First-principles data

formula  symmetry  case  theory  remark  formation energy [eV/atom]
Cr2AlInSe6  Cm  spins ferromagnetic  TM  doubtful: it includes the strain energy of another functional's geometry  -0.61
Y2ScAlN4  Cmmm  -  r2SCAN meta-GGA  -  -1.65